{"compound": "amorphous In-Ga-Zn-O (In:Ga:Zn = 4:1:1)", "system": "O atom (bonded to 1 In, 2 Ga and 1 Zn; 2.73 Å from the defect) at an O vacancy (charge +2; the missing O was bonded to 2 In and 2 Zn; nearest metals In at 2.0 Å, Zn at 2.4 Å, In at 2.7 Å, Zn at 2.8 Å and In at 3.4 Å)", "method": "HSE06 on r²SCAN geometries", "remark": "such values missed their lab check; a learned potential made the glass; includes a lasting rearrangement of the glass", "quadrupole coupling C_Q of ¹⁷O [MHz]": 1.98}
{"compound": "bare platinum(111)", "system": "bis(dimethylamino)dimethylsilane adsorbed, lateral cell area: 1.07 nm²", "method": "optB88-vdW//r²SCAN+rVV10", "remark": "not checked against measurements; its electronic state is in doubt", "molecular adsorption energy (negative if bound) [eV]": -1.67}